Simulation summary

SevenNet-l3i5 (machine-learned potential) predicts that Zr4Ti4ZnAg3 [I4mm] has an elastic stiffness c44 of 35.96 GPa, a Poisson's ratio (Voigt–Reuss–Hill average) of 0.385, a longitudinal sound speed in the polycrystalline material of 4.543 km/s, a polycrystalline shear wave velocity of 1.966 km/s and a Debye temperature (elastic) of 247.2 K. PET-MAD-S 1.6 (machine-learned potential) predicts that Al3Y3AgCuIn [P-6] has an elastic stiffness c44 of 64.53 GPa, a Poisson's ratio (Voigt–Reuss–Hill average) of 0.255, a longitudinal sound speed in the polycrystalline material of 4.994 km/s, a polycrystalline shear wave velocity of 2.865 km/s and a Debye temperature (elastic) of 342.5 K.